Simulation summary

AlGaInN$_{3}$ (space group No. 9), -1.2% isotropic strain within the (100) plane
functional: DFT-PBEsol
strain energy E$_{s}$: 3.961 meV atom⁻¹
mean in-plane stress σ$_{∥}$ (positive = tensile): -3.982 GPa

Al$_{2}$InN$_{3}$ (space group No. 36), +1% isotropic strain within the (001) plane
functional: PET-OMat-S (machine-learned potential)
strain energy E$_{s}$: 2.815 meV atom⁻¹
mean in-plane stress σ$_{∥}$ (positive = tensile): 3.612 GPa